First-principles data

With r²SCAN+rVV10, we obtain for a neutral Fe-site vacancy in tetragonal Ta4FeP (#124) (24-site supercell) a density of states within about 0.4 eV of the Fermi level of 0.766 states/eV per atom.

With PBEsol, we obtain for MgLa2Ni3Sb4 (P-4m2) a density of states within about 0.4 eV of the Fermi level of 0.376 states/eV per atom.

With PBEsol, we obtain for Pt3Ag2 (P1) a density of states within about 0.4 eV of the Fermi level of 0.863 states/eV per atom.

Calculations on MgCu6O8 (Fm-3m) with PBEsol yield a density of states within about 0.4 eV of the Fermi level of 0.453 states/eV per atom.

With r²SCAN-L, we obtain for a neutral Pd interstitial in Pd6S (P-31c) (42-atom cell) a density of states within about 0.4 eV of the Fermi level of 0.682 states/eV per atom.

Calculations on Cu substituting for Sn in alpha-Sn (Fd-3m) (1 in 32) with HSE06 yield a density of states within about 0.4 eV of the Fermi level of 0.246 states/eV per atom.

With r2SCAN, we obtain for Ba6IrPt2 (R-3) a density of states within about 0.4 eV of the Fermi level of 0.632 states/eV per atom.

With HISS, we obtain for Zr substituting for Ta (site 2 of 3) in Ta3Nb3W2C4 (P3m1) (1 in 12) a density of states within about 0.4 eV of the Fermi level of 0.263 states/eV per atom.

Calculations on A15 Nb3Ir with LDA yield a density of states within about 0.4 eV of the Fermi level of 0.772 states/eV per atom.

With r²SCAN+SOC, we obtain for Na at the Ta position in Ta2GaC MAX phase (#194) (1/16 substitution) a density of states within about 0.4 eV of the Fermi level of 0.310 states/eV per atom.

With PBEsol, we obtain for VMnIr2 (P4/mmm) (remark: doubtful) a density of states within about 0.4 eV of the Fermi level of 0.838 states/eV per atom, a spin polarisation near the Fermi level of -25.37 % and a largest spin moment on one atom of 2.077 μB.

Calculations on Hf at the Zr position (site 3 of 3) in trigonal ZrNbCN (#156) (dopant: Hf, 8.33%) with HSE06 yield a density of states within about 0.4 eV of the Fermi level of 0.191 states/eV per atom.

Calculations on neutral antisite Mg on the Y sublattice in cubic MgY3N (#221) (40-site supercell) with PBEsol yield a density of states within about 0.4 eV of the Fermi level of 0.843 states/eV per atom.

Calculations on monoclinic WNi4 (#12) with HSE06 yield a density of states within about 0.4 eV of the Fermi level of 0.524 states/eV per atom.

Calculations on tetragonal VIr8 (#139) with vdW-DF3-opt1 yield a density of states within about 0.4 eV of the Fermi level of 0.899 states/eV per atom.

Calculations on monoclinic Mg4Zr4Pd7Pt (#8) with r2SCAN yield a density of states within about 0.4 eV of the Fermi level of 0.585 states/eV per atom and an energy of mixing from MgZrPd2 and MgZrPt2 in the P63/mmc structure of -7.038 meV/atom.

Calculations on Mo substituting for Hf (site 3 of 5) in Hf5ZrC3N3 (P3m1) (1 in 15) with r2SCAN yield a density of states within about 0.4 eV of the Fermi level of 0.217 states/eV per atom.

Calculations on Pb at the Al position in hexagonal Ti4AlCN2 (#194) (dopant: Pb, 12.5%) with r2SCAN yield a density of states within about 0.4 eV of the Fermi level of 0.380 states/eV per atom.

Calculations on tetragonal Sr2Pt4Zn3Al (#115) with mBEEF yield a density of states within about 0.4 eV of the Fermi level of 0.333 states/eV per atom.

With r²SCAN+rVV10, we obtain for tetragonal Hf4FePt (#124) a density of states within about 0.4 eV of the Fermi level of 0.932 states/eV per atom.

With r2SCAN, we obtain for a neutral N-site vacancy in hexagonal TiMoCN (#186) (32-site supercell) a density of states within about 0.4 eV of the Fermi level of 0.367 states/eV per atom, a spin polarisation near the Fermi level of 10.56 %, a net spin moment of the cell of 8.356 μB and a largest spin moment on one atom of 0.529 μB.

Calculations on a neutral Zn-site vacancy (14-fold site) in orthorhombic Rh2AgZn3 (#65) (24-site supercell) with WC yield a density of states within about 0.4 eV of the Fermi level of 0.367 states/eV per atom.

Calculations on Al substituting for Ge in Sr2NiGe (R3m) (1 in 7) with BLYP yield a density of states within about 0.4 eV of the Fermi level of 0.794 states/eV per atom.

Calculations on W at the vanadium position in tetragonal MgV2O4 (#141) (1/8 substitution) with TASK yield a density of states within about 0.4 eV of the Fermi level of 0.424 states/eV per atom, a spin polarisation near the Fermi level of 11.81 %, a net spin moment of the cell of 3.771 μB and a largest spin moment on one atom of 2.249 μB.

With HSE06, we obtain for a neutral native Bi interstitial in rhombohedral Ge2BiGaTe5 (#160) (36-site supercell) a density of states within about 0.4 eV of the Fermi level of 0.261 states/eV per atom.

Calculations on tetragonal Ti2CrIr (#123) with HSE06 yield a density of states within about 0.4 eV of the Fermi level of 0.636 states/eV per atom.

Calculations on Zn at the Al position (site 5 of 6) in trigonal Al6P5Sb (#156) (dopant: Zn, 16.7%) with PBEsol yield a density of states within about 0.4 eV of the Fermi level of 0.214 states/eV per atom.

With MS-B86bl, we obtain for neutral antisite Pd on the Zn sublattice (next to 4 Pd and 4 Zn) in cubic TiPdZn2 (#216) (32-site supercell) a density of states within about 0.4 eV of the Fermi level of 0.537 states/eV per atom.

With v2-sregTM, we obtain for tetragonal Fe2NiAl3 (#123) a density of states within about 0.4 eV of the Fermi level of 0.777 states/eV per atom, a spin polarisation near the Fermi level of -41.01 % and a largest spin moment on one atom of 0.387 μB.

Calculations on a neutral Ge-site vacancy in tetragonal Hf2GeAs3 (#115) (24-site supercell) with OFR2 yield a density of states within about 0.4 eV of the Fermi level of 0.314 states/eV per atom.

With MS-PBEl, we obtain for Bi at the Sn position (site 2 of 3) in monoclinic Sn3Si8C3 (#8) (1/9 substitution) a density of states within about 0.4 eV of the Fermi level of 0.180 states/eV per atom.

With r2SCAN, we obtain for TaMoN (P4/nmm) a density of states within about 0.4 eV of the Fermi level of 0.273 states/eV per atom.